Simulation summary

When C$_{4}$Cl$_{4}$S$_{3}$ (P$\bar{1}$, triclinic) (at 3 GPa) is calculated with EV93, the mean electron mass is 1.44 electron masses.
When Zn$_{5}$MgSe$_{2}$Te$_{4}$ (P3m1, trigonal) (+2.25% uniaxial strain along [1-100], other dimensions held) is calculated with M06-SX, the calculated smallest direct gap is 1.674 eV.
When LuSbO4 (I41/amd) is calculated with r2SCAN, the bulk modulus is 144 GPa.
When Hg$_{3}$Cd$_{3}$Se$_{5}$Te (C2/m, monoclinic) is calculated with HSE06 (remark: doubtful: it includes the strain energy of another functional's geometry), the energy of formation is -0.31 eV per atom.
When MoTi$_{3}$Si$_{4}$ (Pm, monoclinic) is calculated with LAK (remark: doubtful: it includes the strain energy of another functional's geometry), the energy of formation is -0.59 eV per atom.
We ran BLYP on Zn$_{4}$Pd$_{4}$MgLi$_{3}$ (Cm, monoclinic) (remark: doubtful: it includes the strain energy of another functional's geometry) and found that its energy of formation is -0.54 eV per atom.
We ran SevenNet-l3i5 (machine-learned potential) on Cr$_{6}$C$_{5}$ (C2/m, monoclinic) and found that its bulk modulus is 271 GPa.
When Ga$_{2}$InZn$_{3}$Ru$_{8}$Ti$_{2}$ (I4/mmm, tetragonal) is calculated with LDA, the density of states within about 0.4 eV of the Fermi level is 1.018 states/eV per atom.
We ran r2SCAN on Hf$_{5}$C$_{4}$O (R$\bar{3}$m, rhombohedral) (-2% uniaxial strain along [11-20]) and found that its volume is 12.3 Å³ per atom.
When In$_{3}$AgP$_{2}$Te$_{2}$ (P$\bar{4}$m2, tetragonal) is calculated with PBEsol+D3(BJ) (remark: without LO-TO splitting), the top optical phonon is 312 cm⁻¹.
When SnS$_{2}$ (stannic sulfide) (R$\bar{3}$m, rhombohedral) (+1.5% biaxial strain in the (10-10) plane, other dimensions held) is calculated with r²SCAN+D3(BJ) (remark: doubtful), the hole mass (harmonic mean over directions) is 1.405 m_e.
When Hf$_{3}$MoSc$_{3}$N$_{8}$ (R$\bar{3}$m, rhombohedral) is calculated with MACE-MPA-0 (machine-learned potential), the energy of formation is -1.63 eV per atom.